Calculated properties

Task: estimate the GW (G0W0@HSE06) result for Cs2Pb2BrCl5 (space group Cm).
Answer: computed minimum direct band gap 5.342 eV

Task: estimate the HISS result for MgCd2Se2Te (space group Cm).
Answer: computed band gap Eg 2.0 eV

Task: estimate the DFT-PBEsol result for AgBrCl3RbTl2 (space group Pm) (using the RbKTl2BrCl3 cell parameters).
Answer: lowest Γ-point phonon frequency excluding acoustic modes (imaginary reported as negative) 18.89 1/cm, one-third of the trace of the high-frequency dielectric tensor 3.662 and n∞ (orientational average) 1.914

Task: estimate the HISS result for wurtzite cadmium selenide.
Answer: computed minimum direct band gap 1.967 eV
In the lab, CdSe (P63mc) shows a band gap of 1.74 eV (300 K).

Task: estimate the evGW0@PBEsol result for AuF5Sr (space group P-1).
Answer: computed band gap Eg 7.1 eV

Task: estimate the LDA (VWN) result for ZrMo2B2 (space group I4/mmm).
Answer: electronic DOS in a window of about ±0.2 eV centered on the Fermi energy 0.342 states/eV per atom

Q: What does DFT-r2SCAN give for Cs2SICl3Br2 (space group Fmm2)?
A: The static εr is 9.

Task: estimate the DFT-r2SCAN result for PtS5SeSn2 (space group P3m1) (remark: doubtful: it includes the strain energy of another functional's geometry).
Answer: E_f -0.5 eV per atom